Computed values

When CsInP$_{2}$O$_{7}$ [P2$_{1}$/c] is calculated with r²SCAN, the u$_{rms}$(P) along a at 298 K is 0.080 Å, the b-axis RMS displacement of P at 298 K is 0.082 Å, the rms displacement of P along c at 298 K is 0.078 Å, the u$_{rms}$(O) along a at 298 K is 0.113 Å, the b-axis RMS displacement of O at 298 K is 0.120 Å and the rms displacement of O along c at 298 K is 0.120 Å.